DFT results

When GaMnIr2 in P4/mmm is calculated with DFT-r2SCAN, the D(EF) with spin-orbit interaction is 0.43 per eV per atom.

We ran r²SCAN+rVV10 on Sr3Pr2UP6 in C2/m and found that its VB1–VB2 splitting is 0.21 eV.

We ran r²SCAN + SOC on Sb2Se3 in Fdd2 and found that its hole-band spin splitting is 33 meV and its spin splitting ΔCB is 170 meV.

We ran DFT-r2SCAN on Co12CaB6 in R-3m and found that its magnitude of CQ(B) is 0.716 MHz and its highest B NQR frequency is 0.377 MHz.

We ran DFT-r2SCAN on Ti4Nb3Mo4 in C2/m and found that its maximum ρλ over the transport axes is 15.1 ×10⁻¹⁶ Ω m².

When SnTiS3 in P21/m is calculated with r²SCAN+rVV10, the solar absorptance of an opaque sample is 61 %, the visible light transmittance of a 10 nm film is 52 %, the width of the photon-energy range with hyperbolic dispersion is 0.00 eV and the mean imaginary part of the interband dielectric function from 800 to 2500 nm is 14.

We ran DFT-r2SCAN on CoFe3Zr2 in R-3m and found that its width of the photon-energy range with hyperbolic dispersion is 0.00 eV and its mean imaginary part of the interband dielectric function from 800 to 2500 nm is 37.

When AlAgSc in P-6m2 is calculated with DFT-r2SCAN, the σ_abs/V for a small spherical nanoparticle in water at λ = 400–700 nm is 23 μm²/μm³ and the σ_abs/V for a small spherical nanoparticle in water at λ = 700–1350 nm is 4.9 μm²/μm³.

We ran DFT-r2SCAN on MoCuO4 in P-1 and found that its second-order elastic constant C44 is 26.7 GPa, its second-order elastic constant C55 is 47.2 GPa, its second-order elastic constant C66 is 24.4 GPa, its second-order elastic constant C14 is 18.6 GPa, its second-order elastic constant C15 is -5.5 GPa and its second-order elastic constant C16 is 3.6 GPa.

We ran r²SCAN+rVV10 on C4H4Br2O4 in P21/c and found that its mean Bader charge on carbon atoms is 0.87 e, its mean Bader charge on hydrogen atoms is 0.40 e, its mean Bader charge on oxygen atoms is -1.23 e and its mean Bader charge on bromine atoms is -0.08 e.

When SnRh2Ca8 in C2/m is calculated with DFT-r2SCAN, the principal EFG component Vzz at the Rh site is -1.55 ×10²¹ V/m², the EFG asymmetry parameter η at the Rh site is 0.13, the principal EFG component Vzz at the Sn site is 7.68 ×10²¹ V/m² and the EFG asymmetry parameter η at the Sn site is 0.59.

When Pt6TaY in P4/mmm is calculated with DFT-r2SCAN, the L* is 81, the color coordinate a* is -2, the yellowness (b*) is -3 and the C* value in CIELAB color space is 4.

We ran DFT-r2SCAN on Mo4Yb2BaO16 in C2/c and found that its spontaneous magnetization is 0.075 T.

We ran r²SCAN+U on NaCo(SO4)F·2H2O in P21/m and found that its magnetic ordering temperature in the mean-field approximation is 47 K, its Weiss temperature is -47 K, its magnon bandwidth is 8.1 meV and its largest spin-wave velocity is 4.5 km/s.

We ran DFT-r2SCAN on aluminogermanate sodalite Al3Na4Ge3O12Cl and found that its average volume of sodium atoms by Bader partitioning is 9.6 Å^3, its average volume of aluminum atoms by Bader partitioning is 3.6 Å^3, its average volume of germanium atoms by Bader partitioning is 8.0 Å^3, its average volume of oxygen atoms by Bader partitioning is 19.6 Å^3 and its average volume of chlorine atoms by Bader partitioning is 45.7 Å^3.

We ran DFT-HSE06 on PdHCl5 in Cm and found that its theoretical Eg^dir is 1.15 eV, its theoretical band gap in the presence of spin-orbit coupling is 0.71 eV and its theoretical minimum direct band gap with spin-orbit coupling is 1.15 eV.